Within DFT (r2SCAN), an In atom (bonded to 6 O; 3.99 Å from the defect) at interstitial H (charge -1; as H on metal; nearest metals Zn at 1.6 Å, In at 1.9 Å, Zn at 2.2 Å, In at 3.2 Å and In at 3.2 Å) in amorphous In-Zn oxide (In:Zn = 1:1) (remark: not checked against measurements; a learned potential made the glass; usually not the lowest form at this charge; without the cell's charged background, about 0.2 eV higher per unit of positive charge; with the core hole its sign may differ) is found to have an In 1s BE shift (initial state only) vs. mean In BE of the defect-free film of -0.31 eV and a change in the atom's initial-state In 1s binding energy on introducing the defect of -0.19 eV.
Within DFT (r2SCAN), an In atom (with a share of the trapped electrons; neighbours O at 2.08, 2.15, 2.37 and 2.37 Å; nearest metal In at 2.86 Å; 4.79 Å from the defect) at interstitial H (charge -1; as a hydroxyl; nearest metals Ga at 2.5 Å, Ga at 2.5 Å, Ga at 2.5 Å, Ga at 2.6 Å and In at 2.8 Å) in amorphous indium-gallium oxide (1:2 In:Ga) (remark: not checked against measurements; a learned potential made the glass; metals trap two of the electrons, and in HSE06 such forms are almost never as stable as charge +1; includes a lasting rearrangement of the glass; without the cell's charged background, about 0.2 eV higher per unit of positive charge; with the core hole its sign may differ) is found to have an In 1s BE shift (initial state only) vs. mean In BE of the defect-free film of 0.23 eV and a change in the atom's initial-state In 1s binding energy on introducing the defect of -0.16 eV.
An In atom (bonded to 6 O; 3.95 Å from the defect) at an O vacancy holding two H (charge 0; as two H on metals; the missing O was bonded to 1 In and 2 Ga; nearest metals Ga at 2.1 Å, In at 2.1 Å, Ga at 2.4 Å, Ga at 3.2 Å and In at 3.7 Å) in amorphous multicomponent oxide with In, Ga and Zn cations in a mole ratio of 3:2:1 was studied in DFT (r2SCAN) (remark: not checked against measurements; a learned potential made the glass; with the core hole its sign may differ), where its In 1s BE shift (initial state only) vs. mean In BE of the defect-free film equals -0.34 eV and its change in the atom's initial-state In 1s binding energy on introducing the defect equals -0.04 eV.
An In atom (bonded to 4 O; to 5 O without the defect; 1.88 Å from the defect) at an O vacancy (charge 0; the missing O was bonded to 3 In; nearest metals In at 1.6 Å, In at 1.9 Å, In at 2.1 Å, In at 3.6 Å and In at 3.6 Å) in amorphous indium-zinc oxide (5:1 In:Zn) was studied in DFT (r2SCAN) (remark: not checked against measurements; a learned potential made the glass; with the core hole its sign may differ), where its In 1s BE shift (initial state only) vs. mean In BE of the defect-free film equals 0.40 eV and its change in the atom's initial-state In 1s binding energy on introducing the defect equals 0.55 eV.
Within DFT (r2SCAN), an In atom (bonded to 7 O; to 6 O without the defect; 3.79 Å from the defect) at an O vacancy holding one H (charge -1; as H on metal; the missing O was bonded to 2 In and 2 Ga; nearest metals Ga at 1.8 Å, In at 2.3 Å, In at 2.6 Å, Ga at 3.4 Å and Ga at 3.5 Å) in amorphous In-Ga oxide (In:Ga = 3:1) (remark: not checked against measurements; a learned potential made the glass; the structure isn't a minimum in HSE06; it may ionize in a larger cell; metals trap two of the electrons, and in HSE06 such forms are almost never as stable as charge +1; includes a lasting rearrangement of the glass; without the cell's charged background, about 0.2 eV higher per unit of positive charge; with the core hole its sign may differ) is found to have an In 1s BE shift (initial state only) vs. mean In BE of the defect-free film of 0.07 eV and a change in the atom's initial-state In 1s binding energy on introducing the defect of 0.01 eV.
An In atom (neighbours O at 2.03, 2.09, 2.11, 2.21 and 2.28 Å; nearest metal Zn at 2.92 Å) in amorphous In-Zn oxide (In:Zn = 1:2) (defect-free, quenched sample 4) was studied in DFT (r2SCAN) (remark: not checked against measurements; a learned potential made the glass), where its In 1s BE shift (initial state only) vs. mean In BE of the defect-free film equals -0.07 eV.
An In atom (bonded to 6 O; 3.38 Å from the defect) at an O vacancy holding one H (charge +1; as H on metal; the missing O was bonded to 2 In and 1 Ga; nearest metals Ga at 1.9 Å, In at 2.1 Å, In at 2.2 Å, In at 3.4 Å and In at 3.6 Å) in amorphous indium-gallium oxide (2:1 In:Ga) was studied in DFT (r2SCAN) (remark: not checked against measurements; a learned potential made the glass; without the cell's charged background, about 0.2 eV higher per unit of positive charge; with the core hole its sign may differ), where its In 1s BE shift (initial state only) vs. mean In BE of the defect-free film equals -0.23 eV and its change in the atom's initial-state In 1s binding energy on introducing the defect equals -0.03 eV.
An In atom (bonded to 4 O; to 5 O without the defect; 3.43 Å from the defect) at interstitial H (charge +1; as a hydroxyl; nearest metals Ga at 2.4 Å, In at 2.5 Å, Ga at 2.5 Å, Ga at 2.8 Å and Ga at 3.0 Å) in amorphous In-Ga-Zn oxide (In:Ga:Zn = 2:3:1) was studied in DFT (r2SCAN) (remark: not checked against measurements; a learned potential made the glass; includes a lasting rearrangement of the glass; without the cell's charged background, about 0.2 eV higher per unit of positive charge; with the core hole its sign may differ), where its In 1s BE shift (initial state only) vs. mean In BE of the defect-free film equals 0.51 eV and its change in the atom's initial-state In 1s binding energy on introducing the defect equals 0.28 eV.